We ran r2SCAN meta-GGA on Np₂Rh₂In (P4/mbm, no. 127) and found that its net spin moment is 1.5 Bohr magnetons per atom.
When CoPdNi₂(100) (I-4m2, no. 119) (5.4 Å thick film) is calculated with GGA-PBEsol, the net spin moment is 0.9 Bohr magnetons per atom.
When a (110) film of HfZrAg2 (about 7 Å thick, with Ti for the outermost Zr) is calculated with GGA-PBEsol, the net spin moment is 0.3 Bohr magnetons per atom.
We ran GGA-PBEsol on MnPd₄Cu₄ (I4/mmm, no. 139) and found that its net spin moment is 0.5 Bohr magnetons per atom.
When ScTi₅Co₆(001) (Immm, no. 71) (12.6 Å thick film) is calculated with r2SCAN meta-GGA (remark: doubtful), the net spin moment is 0.2 Bohr magnetons per atom.
When the (001) surface of ScFe4Si2 (P42/mnm) (9.3 Å film) is calculated with HSE06 hybrid DFT, the net spin moment is 1.6 Bohr magnetons per atom.
When CaMn₄Ge₆(001) (I-42m, no. 121) (4.4 Å thick film) is calculated with r2SCAN meta-GGA, the net spin moment is 1.4 Bohr magnetons per atom.
When Fe₄PdPtB₄ (P4/m, no. 83) is calculated with r2SCAN meta-GGA, the net spin moment is 1.0 Bohr magnetons per atom.
When HfTaMn₂(110) (P4/mmm, no. 123) (6.5 Å thick film) is calculated with DFT-LDA, the net spin moment is 0.5 Bohr magnetons per atom.
We ran SCAN+rVV10 on MgMnSe₂ (P-4m2, no. 115) and found that its net spin moment is 1.2 Bohr magnetons per atom.
We ran HISS on the (10-10) surface of hexagonal CsVCl3 (P63/mmc) (12.4 Å film) (remark: not the ground state) and found that its net spin moment is 0.6 Bohr magnetons per atom.
When TiCoNiCu (P4mm, no. 99) is calculated with GGA-PBEsol, the net spin moment is 0.0 Bohr magnetons per atom.
When the (001) surface of NiNbO4 (C2/m) (18.4 Å film) is calculated with HSE06 hybrid DFT, the net spin moment is 0.2 Bohr magnetons per atom.
We ran GGA-PBEsol on MnV2WO8 (Cmmm) and found that its net spin moment is 0.5 Bohr magnetons per atom.
We ran BEEF-vdW on Fe₃PtNi₂ (Pmma, no. 51) and found that its net spin moment is 1.6 Bohr magnetons per atom.
We ran r2SCAN meta-GGA on MnPbTeO₆(11-20) (P312, no. 149) (5.1 Å thick film) (remark: not the ground state) and found that its net spin moment is 0.3 Bohr magnetons per atom.
We ran DFT-LDA on CoGaGe (P4/nmm, no. 129) and found that its net spin moment is 0.0 Bohr magnetons per atom.
We ran vdW-DF on Co2AgCu (I4/mmm) and found that its net spin moment is 0.9 Bohr magnetons per atom.
When Eu₂Rh₂Al₈Si₃Ge (I4mm, no. 107) is calculated with r2SCAN meta-GGA, the net spin moment is 0.9 Bohr magnetons per atom.
When CsEuS₂ (R-3m, no. 166) is calculated with GGA-PBEsol, the net spin moment is 1.5 Bohr magnetons per atom.
When a film with its surfaces parallel to the (001) planes of FeCoNi (slab thickness of about 11 Å, indexed in the ordered cell, Fe atoms nearest the surface replaced with Cu) is calculated with GGA-PBEsol, the net spin moment is 1.3 Bohr magnetons per atom.
We ran r2SCAN+rVV10 on Mn₂CuAs₂O₈(001) (P-1, no. 2) (6.2 Å thick film) and found that its net spin moment is 0.8 Bohr magnetons per atom.
We ran r2SCAN meta-GGA on CeAu4Zn2 (I4/mmm) and found that its net spin moment is 0.1 Bohr magnetons per atom.
We ran GGA-PBEsol on Rb₂LiCrBr₆ (P-3m1, no. 164) and found that its net spin moment is 0.3 Bohr magnetons per atom.